1. MgYCu2Ga2 (space group P-3m1): PBEsol heat of formation -0.41 eV per atom
2. Na3TaSe3S (space group Cm): N12 heat of formation -0.89 eV per atom
3. Sn3Se4Te2 (space group P3m1): optB88-vdW heat of formation -0.24 eV per atom
4. Ga3AsSb2 (space group Pmm2): AM05 (remark: doubtful: it includes the strain energy of another functional's geometry) heat of formation -0.18 eV per atom